First-principles data

## PbSn2O3 (P21/m), sheet, 2 layers
PBE+D3(BJ) results
ionization energy: 4.12 eV

## tetragonal BaLiTeF(100) surface (#129), t_film = 6.7 Å
PBE results
ionization energy: 3.81 eV

## rhombohedral Sn₂CGe(11-20) surface (#160), t_film = 7.8 Å
revPBE results
ionization energy: 4.13 eV

## α-HGaO2 (Pnma), (010) surface, 7.4 Å film
revTPSS results
ionization energy: 6.64 eV

## monoclinic HfVO₄(010) surface (#7), t_film = 9.9 Å
PBE results
ionization energy: 4.69 eV

## α-PbO2-type GeO₂(100) surface, t_film = 6.5 Å
LDA results
ionization energy: 8.69 eV

## monoclinic Ge₂BiSbTe₅(010) surface (#8), t_film = 6.1 Å
WC results
ionization energy: 4.55 eV

## 3C-SiC(110) surface (#216), 12.4-Å-thick slab passivated with hydrogen
PBE results
ionization energy: 5.06 eV

## AlAs, (110)-oriented film, ~10 Å thick, outermost As replaced by Sb
PBE results
ionization energy: 4.74 eV

## monoclinic Pb₂Be₂MgS₅(100) surface (#12), t_film = 12.9 Å
PBEsol results
ionization energy: 5.42 eV

## WSeTe (P-3m1), sheet, 2 layers
rev-vdW-DF2 results
ionization energy: 4.37 eV

## Pb4S3Te (C2/m), (100) surface, 7.1 Å film
PBE results
ionization energy: 5.23 eV